We ran HSE06 on AlWO3 in R-3 and found that its calculated direct band gap is 0.97 eV.